Calculated properties

Ga on Hf's site near the interface of amorphous HfO2 on amorphous InGa3Zn2O8 (0.8 Å into the amorphous HfO2 from interface 2, at a site bonded to 6 O) was studied in TASK (remark: one site in one model; one charge is only metastable; the same calculation in HSE06 missed its lab check), where its 0/-1 trap level above the valence band edge of amorphous InGa3Zn2O8 equals -0.05 eV.